Calculated properties

| Crystal | Space group | System | Functional | Surface energy [J/m2] |
|---|---|---|---|---|
| Hg3S2Te | P3m1, no. 156 | (11-20)-oriented surface, 6.6 Å thick film | r2SCAN meta-GGA | 0.18 |